Computed values

crystal & theory & remark & reaction energy (each species adsorbed separately) [eV] \\
\hline
RhF$_6$_ads + AlH$_2$_ads → RhF$_5$_ads + AlH$_2$F_ads over Rh(111) & optB88-vdW//rev-vdW-DF2 & this method puts whole depositions too far uphill; a bond is so stretched that an adsorbate may be little more than its pieces & -3.35 \\